First-principles data

- a-InGaZnO4 (low density, 4.75 g/cc), O atom (neighbours Ga at 1.86 Å (which has 4 O), Zn at 1.95 Å (4 O), In at 2.04 Å (5 O); 2.72 Å from the defect) at interstitial H (charge -1; as H on metal; nearest metals Ga at 1.7 Å, Zn at 1.7 Å, Zn at 3.4 Å, In at 3.6 Å and Zn at 3.6 Å): HSE06 ΔSCF on r²SCAN geometries (remark: not checked against measurements; a learned potential made the glass; usually not the lowest form at this charge; without the cell's charged background, about 0.2 eV higher per unit of positive charge) core-level O 1s binding-energy shift (relative to its element's mean in the defect-free film) -0.70 eV
- Zr in place of Nb at the 180° domain wall on (11-20) in R3c LiNbO3, the Y wall, charge -1, defect at (0, 0, 0) of the non-polar parent's rhombohedral cell, one defect per 82 Å² of wall: PBEsol on r²SCAN+rVV10 geometries (remark: not checked against measurements; uncorrected for its images' field, which can attract the wall) barrier for the wall to step through the defect (easier direction) 0.107 eV, barrier for the wall to step through the defect (harder direction) 0.107 eV, highest overall climb for the wall to pass the defect (easier direction) 0.230 eV, highest overall climb for the wall to pass the defect (harder direction) 0.232 eV
- rutile TiO2 with 1 Mg for Ti and 1 O vacancy in 8 formula units, lowest arrangement found, (101) film clamped to the lattice of IrO2, space group P1, the ideal rutile cell's axes, single domain at 0 K and fixed strain: DFT (LDA) (remark: the same calculation in r2SCAN+rVV10 missed its lab check; for one orientation of the dopants; the cell is polar, so this may be a frozen ferroelectric's response; undoped rutile TiO2 comes out much too soft) mean static permittivity 65.1, static permittivity normal to the film 71.2, static permittivity along a 62.3, static permittivity along b 54.8, static permittivity along c 78.2
- the gas-phase dissociative ionization e⁻ + InMe(NEt2) → In(NEt2)⁺ + CH3 + 2 e⁻: r²SCAN-D4//ωB97X-D3(BJ) (remark: not checked against measurements) thermochemical threshold energy at 0 K 7.36 eV
- CH3 on Si-terminated NbSi2(10-12): RPBE//rev-vdW-DF2 (remark: the same calculation in rev-vdW-DF2 missed its lab check) adsorption energy (negative if bound) -2.03 eV, formation energy (against CH4(g) and H2(g)) 0.34 eV
- amorphous GaF3, reaction Ga* + 3 F* + 2 Hacac(g) → Ga vacancy + GaF(acac)2(g) + 2 HF(g) at a top Ga atom (originally bonded to 5 F), 1.39 nm² cell: ωB97M-V//r²SCAN+rVV10 (remark: r2SCAN+rVV10 missed its lab check on which materials etch; one site of one small amorphous model) overall reaction energy per atom removed 1.80 eV
- a-HfO2 slab with 6.7 surface OH per nm², reaction Hf(NMe2)4 → HfC8H24N4(H)* (in which the surface's O-H bond parts, with what it took from the surface in brackets; Hf(NMe2)4 = tetrakis(dimethylamido)hafnium) at a full inhibitor layer of ethanol (bound by EtOH + OH* → C2H5O* + H2O; 5.9 per nm²), 1.19 nm² slab cell, gas phase at 10 Pa: transition-state theory on r²SCAN+rVV10 (remark: not checked against measurements; one patch of a glass that a learned potential made; with estimated vibrations) log10 of the prefactor of the reaction from the adsorbed state in s⁻¹ (250 °C) 9.9, log10 of the rate constant of the reaction from the adsorbed state in s⁻¹ (250 °C) -11.6
- amorphous 4:2:3 indium-gallium-zinc oxide, In atom (bonded to 6 O; 3.95 Å from the defect) at interstitial H (charge +1; as a hydroxyl; nearest metals In at 2.6 Å, In at 2.6 Å, In at 2.7 Å, Ga at 2.8 Å and In at 3.0 Å): HSE06 on r²SCAN geometries (remark: such values missed their lab check, which had only other elements; a learned potential made the glass) quadrupole coupling C_Q of ¹¹⁵In -174 MHz
- B1 LaS, r2SCAN-relaxed structure: DFT-r2SCAN (remark: without dispersion, so weakly bound layers or chains may lie too far apart) ballistic conductance per area (across the (001) plane) 0.640 ×10¹⁵ S/m², ballistic conductance per area (across the (110) plane) 0.662 ×10¹⁵ S/m², ballistic conductance per area (across the (111) plane) 0.672 ×10¹⁵ S/m²
- amorphous In-Ga-O with In:Ga = 1:1, Ga atom (bonded to 4 O at 1.82 to 1.89 Å) (the lower in coupling of 2 such), melt-quench model no. 1, without defects: DFT-r2SCAN (remark: such values missed their lab check; a learned potential made the glass) quadrupole coupling C_Q of ⁷¹Ga -13.8 MHz, field-gradient asymmetry η 0.41
- gaseous AlH3(AsH3)⁺, doublet, cation of: (arsine)trihydridoaluminium: ωB97X-D3(BJ) largest H-Al-H angle 133 degrees
- gaseous ZnMe(nPr), name: methyl(propyl)zinc: ωB97X-D3(BJ) zero-point energy 3.507 eV
- a-SiO2 slab with 4.1 surface OH per nm², reaction O-H* + SiMe3(OMe) → O-SiMe3* + MeOH (SiMe3(OMe) = methoxytrimethylsilane), 1.45 nm² slab cell, gas phase at 10 Pa: transition-state theory on rev-vdW-DF2//r²SCAN+rVV10 (remark: this method missed its lab check on sticking probabilities; one patch of a glass that a learned potential made; the slab has a lower form) log10 of the net rate per site in s⁻¹, ignoring competing reactions (150 °C) -9.0, log10 of the net rate per site in s⁻¹, ignoring competing reactions (250 °C) -7.8, log10 of the net rate per site in s⁻¹, ignoring competing reactions (350 °C) -7.0, log10 of the net rate per site in s⁻¹, ignoring competing reactions (450 °C) -6.3
- cleavage of chlorine from surface-bound Al(C2H5)3Cl, with Al(C2H5)3 and Cl both staying adsorbed, on Al3Ta(110) terminated by aluminum: harmonic transition-state theory on rev-vdW-DF2 (remark: this method missed its lab check on barriers; the barrier may be too low, as DFT didn't follow the whole path) log10 of the forward rate constant in s⁻¹ (200 °C) 8.2, log10 of the forward rate constant in s⁻¹ (300 °C) 9.1, log10 of the forward rate constant in s⁻¹ (400 °C) 9.7, log10 of the backward rate constant in s⁻¹ (300 °C, per site at unit coverages) 7.7
- bare Ru(0001), tetraisopropoxohafnium adsorbed on a full inhibitor layer of butanethiol (bound by BuSH → C4H9S* + ½ H2; 5.7 per nm²), less one molecule per cell,, 1.57 nm² cell: transition-state theory on r²SCAN+rVV10 (remark: not checked against measurements; with estimated vibrations) Arrhenius activation energy of molecular desorption (250 °C) 0.92 eV, log10 of the prefactor of molecular desorption in s⁻¹ (250 °C) 19.9, log10 of the rate constant of molecular desorption in s⁻¹ (150 °C) 8.8, log10 of the rate constant of molecular desorption in s⁻¹ (250 °C) 11.0, log10 of the rate constant of molecular desorption in s⁻¹ (350 °C) 12.4
- Si(111) slab with a single H atom adsorbed on every top-layer atom, band of the bend of SiH bonded to three Si (6 modes per cell) at the reacting site after the step Si-H* + MoO2Cl2 → Si-MoO2Cl* + HCl, in-plane cell area of 1.2 nm²: rev-vdW-DF2 (remark: the product may have lower forms) harmonic wavenumber (intensity-weighted mean) 603 cm-1
- Zr5Pt3 (P63/mcm), r2SCAN-relaxed structure: DFT-HSE06 product ρλ of resistivity and mean free path (constant mean free path, along a) 39.5 ×10⁻¹⁶ Ω m², product ρλ of resistivity and mean free path (constant mean free path, along c) 12.2 ×10⁻¹⁶ Ω m², product ρλ of resistivity and mean free path (constant mean free path, from the conductivity's mean over directions) 22.7 ×10⁻¹⁶ Ω m²
- Zr5AlSb3 (P63/mcm), r2SCAN structure: DFT-r2SCAN mean Fermi velocity 3.37 ×10⁵ m/s
- amorphous 1:3:6 indium-gallium-zinc oxide, O atom (bonded to 2 In and 1 Ga; 3.92 Å from the defect) at an O vacancy (charge +2; the missing O was bonded to 1 In and 3 Zn; nearest metals Zn at 2.2 Å, In at 2.4 Å, Zn at 2.8 Å, Ga at 3.0 Å and Zn at 3.0 Å): LAK on r²SCAN geometries (remark: such values missed their lab check; a learned potential made the glass) quadrupole coupling C_Q of ¹⁷O 4.10 MHz
- the reaction SiH3N(C(CH3)(NCH(CH3)2))(CH(CH3)2)* → iPr-amd* + SiH3* on Co/Si-terminated CoSi(100), iPr-amd: N,N'-diisopropylacetamidinate: r²SCAN+rVV10//rev-vdW-DF2 (remark: not checked against measurements; the slab's lower magnetic state isn't used) reaction energy (each species adsorbed separately) -0.60 eV
- tetragonal perovskite PbTiO3, substitutional As impurity at the Pb site: DD-RSH-CAM (remark: a lower state may be missing; a charge may not be stable; a further charge may be stable; this method missed its lab check) lowest stable charge -1 e
- uncovered (0001) face of cobalt, O atom (in C5MoO5; bonded to C, and to Co of the surface; one of 2 alike) of reacted Mo(CO)6 (split into C5MoO5 (on Co) and CO (on Co)), adsorbed at a surface density of 1.19 × 10¹⁴ per cm²: RPBE ΔSCF on r²SCAN+rVV10 geometries (remark: not checked against measurements; other products may be lower) core-level O 1s binding-energy shift (relative to O bonded to C in gaseous hexacarbonylmolybdenum, after adding the adsorbate-free surface's work function) -3.78 eV
- gas-phase abstraction Ru(cymene)(tmm) + OH → Ru(cyclo[C(C(CH3)2)CHCHC(CH3)CHCH])(tmm) + H2O, cymene: p-cymene, tmm: trimethylenemethane: ωB97X-D3(BJ) Hirshfeld charge on the Ru in the first product 0.34 e, O-H distance (new bond in the second product) 0.96 Å, O-H Mayer bond order (new bond in the second product) 1.00, Hirshfeld charge on the O in the second product -0.33 e
- amorphous Si3N4 with 4.3 F and 4.3 NH per nm², reaction N-H* + HfCl4 → N-HfCl3* + HCl, 1.16 nm² cell, gas at 10 Pa: transition-state theory on r²SCAN+rVV10 (remark: this method missed its lab check on sticking probabilities; its edge-sharing tetrahedra may be unusually reactive; one patch of a glass that a learned potential made; the slab has a lower form; with estimated vibrations) log10 of the net rate per site in s⁻¹, ignoring competing reactions (150 °C) -2.3, log10 of the net rate per site in s⁻¹, ignoring competing reactions (250 °C) -1.8, log10 of the net rate per site in s⁻¹, ignoring competing reactions (350 °C) -1.5, log10 of the net rate per site in s⁻¹, ignoring competing reactions (450 °C) -1.2
- carbon at the coincidence-lattice interface of copper (111) with the tantalum-terminated (0001) face of WC-type TaN, areal solute density 1/0.66 nm⁻², commensurate 4:3 surface cells, θ = 30°, ε(TaN) = -0.6%, -0.6%: DFT-r2SCAN (remark: not checked against measurements; an idealized interface, with no sites tried inside the TaN; the two sides sheared, so it depends on the coverage; the host has moments that may be an artifact; the conductor would break within itself first) free-surface segregation energy from an interstitial site in bulk Cu (negative if bound) (solute on the Cu fracture surface) -0.28 eV
- bare α-Al2O3(0001), F atom (bonded to Xe, and to Al of the surface) of intact adsorbed XeF2, coverage 0.73 per nm²: r²SCAN on r²SCAN+rVV10 geometries (remark: at best metastable, as a reacted form is lower) Bader charge of F (ground state) -0.75 e
- beta-SiC, substitutional W impurity at the C site, +4 charge state, W relaxes to an interstitial-like position next to the vacated site, phonon scattering by free carriers not included: HSE06 (partly with r²SCAN force constants) + T-matrix and Boltzmann transport (remark: the same calculation in r2SCAN missed its lab check on dopants that give free carriers; the defect's scattering is probably a little low; may not be converged in the phonon mesh; rough, as it's largely extrapolated to long waves) lattice thermal conductivity at 300 K (1e21 defects/cm³) 28.3 W/(m K)
- MgSiO3 glass, reaction Si-O + H2O → Si-OH + H-O of one molecule with one Si-O bond, one representative site, d(Si–O) = 1.62 Å, ∠Si–O–Si = 122°, attacked Si bound to 4 O, leaving O to 2 Si: r²SCAN on r²SCAN+rVV10 geometries (remark: not checked against measurements; a learned potential made the glass; other bonds change too; the search is unsure in glasses with a metal) energy of the molecule beside the bond before it reacts (relative to the free gas and the empty glass) -0.68 eV
- HfZrO4 (Pc), defect pair of a substitutional F impurity at the O site and a H interstitial defect, polar orthorhombic phase, Hf and Zr in alternate (001) planes, charge -1, spin 1/2, on the O site with 1 Hf and 2 Zr at a mean 2.11 Å, about C1 symmetry, nucleus: F with 2 Hf at 2.08 to 2.68 Å, 1 H at 2.10 Å, 2 Zr at 2.15 to 2.50 Å and 1 O at 2.38 Å, part of the defect, 2.15 Å from the atom with the most spin: DD-PBE0 on HSE06 geometries (remark: this charge is never the stable one) isotropic ¹⁹F hyperfine coupling a 30.8 MHz, axial ¹⁹F hyperfine coupling b (A∥ = a + 2b) 22.2 MHz, net spin on the atom (in its Voronoi cell) 0.042 electrons
- substitutional N at the Ni site 3.8 Å below the Si-terminated NiSi2(111) surface, N shifts off the site during geometry optimization: rev-vdW-DF2 (remark: this method missed its lab check on pure metals; a whole plane shifted sideways, so it may depend on the slab's size) substitution energy (N taken from gaseous NH3 minus 3/2 H2, Ni returned to ferromagnetic solid Ni) 2.98 eV
- a single Ta adatom on Cu(100), unreacted with the surface: RPBE (remark: the same calculation in r2SCAN+rVV10 missed its lab check) binding energy against the free atom (positive if bound) 3.81 eV
- reaction Ir(EtCp)(chd)* → Ir(cyclo[C(CHCH3)CHCHCHCH])(chd)* + H* on Ir(111) precovered with 1.2 (EtCp) per nm², 1.61 nm² cell, chd: 1,3-cyclohexadiene: rev-vdW-DF2 (remark: this method missed its lab check on clean surfaces' barriers; any barrier to entering the layer is left out) energy of the transition state relative to the gas-phase reactant -0.26 eV